C15 TiCo<sub>2</sub>, Cr-for-Co substitution (Cr<sub>Co</sub>), with 6.25% chromium by r2SCAN meta-GGA -> density of states within about 0.4 eV of the Fermi level 1.281 states/eV per atom
Ba2TiRuO6 in Fm-3m by AM05 -> density of states within about 0.4 eV of the Fermi level 0.331 states/eV per atom, spin polarisation near the Fermi level -28.00 %, largest spin moment on one atom 1.317 μB
CaMgSn<sub>6</sub> in No. 123 by HSE06 hybrid DFT -> density of states within about 0.4 eV of the Fermi level 0.396 states/eV per atom
Ba<sub>7</sub>Al<sub>4</sub>Ge<sub>9</sub> in No. 42 by HSE06 hybrid DFT -> density of states within about 0.4 eV of the Fermi level 0.267 states/eV per atom
TaW<sub>2</sub>MoAs<sub>6</sub> in No. 8, neutral antisite W on the As sublattice (W<sub>As</sub>) (next to 1 Mo and 3 W), 30-atom host supercell by MS-B86bl -> density of states within about 0.4 eV of the Fermi level 0.437 states/eV per atom
Fe<sub>3</sub>GaGe<sub>2</sub> in No. 191, neutral B interstitial (B<sub>i</sub>), 36-atom host supercell by r2SCAN meta-GGA -> density of states within about 0.4 eV of the Fermi level 0.457 states/eV per atom, spin polarisation near the Fermi level -22.42 %, largest spin moment on one atom 2.393 μB
ZrRuSi in No. 9, neutral antisite Ru on the Zr sublattice (Ru<sub>Zr</sub>) (11-fold site), 36-atom host supercell by HSE06 hybrid DFT (remark: doubtful: the average over energy may be far from the value at the Fermi level itself, and can even change the other way) -> density of states within about 0.4 eV of the Fermi level 0.282 states/eV per atom
Sc<sub>4</sub>GaC<sub>2</sub>Bi in No. 187, neutral vacancy on the Bi sublattice (V<sub>Bi</sub>), 32-atom host supercell by rVV10 -> density of states within about 0.4 eV of the Fermi level 0.470 states/eV per atom
Hf<sub>3</sub>TaN<sub>4</sub> in No. 25 by HSE06 hybrid DFT -> density of states within about 0.4 eV of the Fermi level 0.263 states/eV per atom
In6AlGaAs6P2 in I4/mmm by GGA-PBEsol -> density of states within about 0.4 eV of the Fermi level 0.482 states/eV per atom, energy of mixing from In3GaAs3P and In3AlAs3P in the P4/mmm structure 0.893 meV/atom
Ge2SbS3 in P-1 by r2SCAN+SOC -> density of states within about 0.4 eV of the Fermi level 0.184 states/eV per atom
ordered TiP<sub>0.5</sub>Sb<sub>0.5</sub> in No. 194, Sn-for-Sb substitution (Sn<sub>Sb</sub>), 1/8 substitution by HSE06 hybrid DFT -> density of states within about 0.4 eV of the Fermi level 0.380 states/eV per atom
L12 TaCo3 in Pm-3m, Be substituting for Co, 4.17% Be by r2SCAN meta-GGA -> density of states within about 0.4 eV of the Fermi level 0.778 states/eV per atom
AgCu<sub>4</sub>F<sub>8</sub> in No. 12 by GGA-PBEsol -> density of states within about 0.4 eV of the Fermi level 0.378 states/eV per atom, spin polarisation near the Fermi level -98.29 %, largest spin moment on one atom 0.570 μB
Ni<sub>3</sub>Fe in No. 123, Mn-for-Ni substitution (Mn<sub>Ni</sub>) (next to 12 Ni), 1/24 substitution by r2SCAN+rVV10 -> density of states within about 0.4 eV of the Fermi level 0.833 states/eV per atom, spin polarisation near the Fermi level -65.60 %, net spin moment of the cell 42.54 μB, largest spin moment on one atom 3.635 μB
permingeatite (Cu<sub>3</sub>SbSe<sub>4</sub>), Pb-for-Cu substitution (Pb<sub>Cu</sub>) (site 2 of 2), with 8.33% lead by DFT-LDA -> density of states within about 0.4 eV of the Fermi level 0.434 states/eV per atom
Ba2Ag3In4Ga in P-4m2, neutral Ba vacancy, 30-atom cell by optB88-vdW -> density of states within about 0.4 eV of the Fermi level 0.571 states/eV per atom
Sc<sub>4</sub>AuSeS<sub>2</sub> in No. 10, neutral vacancy on the Se sublattice (V<sub>Se</sub>), 32-atom host supercell by HSE06 hybrid DFT -> density of states within about 0.4 eV of the Fermi level 0.467 states/eV per atom
Rb<sub>8</sub>Pt<sub>2</sub>AsP<sub>3</sub> in No. 8 by r2SCAN meta-GGA -> density of states within about 0.4 eV of the Fermi level 0.704 states/eV per atom, energy of mixing from Rb4PtAs2 and Rb4PtP2 in the R-3m structure -0.167 meV/atom
La9Ru4In5 in I4/mmm, neutral In vacancy (8-fold site), 36-atom cell by HSE06 hybrid DFT -> density of states within about 0.4 eV of the Fermi level 0.598 states/eV per atom
Ca<sub>2</sub>Pt<sub>3</sub>PdZn<sub>4</sub> in No. 21, Al-for-Zn substitution (Al<sub>Zn</sub>) (site 2 of 3), 1/12 substitution by HSE06 hybrid DFT -> density of states within about 0.4 eV of the Fermi level 0.258 states/eV per atom
PtSi<sub>2</sub> in No. 58, Ir-for-Pt substitution (Ir<sub>Pt</sub>), 1/8 substitution by vdW-DF-C09 -> density of states within about 0.4 eV of the Fermi level 0.342 states/eV per atom
Zr<sub>3</sub>S<sub>3</sub>Se<sub>2</sub>Te in No. 156, Ta-for-Zr substitution (Ta<sub>Zr</sub>) (next to 6 S), 1/12 substitution by rVV10 -> density of states within about 0.4 eV of the Fermi level 0.344 states/eV per atom
TaW3S8 in Imm2, neutral W vacancy (site 1 of 2), 24-atom cell by BEEF-vdW -> density of states within about 0.4 eV of the Fermi level 0.378 states/eV per atom
MgZr3N in Pmmm, S substituting for N, 1 in 6 by GGA-PBEsol -> density of states within about 0.4 eV of the Fermi level 0.681 states/eV per atom
SrLaAg10 in Pmmm, neutral La interstitial, 24-atom cell by GGA-PBEsol -> density of states within about 0.4 eV of the Fermi level 0.554 states/eV per atom
La<sub>2</sub>CuIn<sub>7</sub> in No. 99 by HSE06 hybrid DFT -> density of states within about 0.4 eV of the Fermi level 0.313 states/eV per atom
Sn2S3Te in P3m1, Br substituting for S (site 3 of 6), 1 in 18 by vdW-DF2 -> density of states within about 0.4 eV of the Fermi level 0.319 states/eV per atom
TiCoNiCu in F-43m, Rh substituting for Ni, 1 in 8 by r2SCAN+rVV10 -> density of states within about 0.4 eV of the Fermi level 0.471 states/eV per atom
Pd3Bi in Pmma, neutral Pd vacancy (site 3 of 4), 32-atom cell by r2SCAN+SOC -> density of states within about 0.4 eV of the Fermi level 0.518 states/eV per atom
Ti2NbB4 in Immm, neutral B vacancy (3-fold site), 35-atom cell by HISS -> density of states within about 0.4 eV of the Fermi level 0.225 states/eV per atom
NbS<sub>2</sub> in No. 166 by r2SCAN+D3(BJ) -> density of states within about 0.4 eV of the Fermi level 0.512 states/eV per atom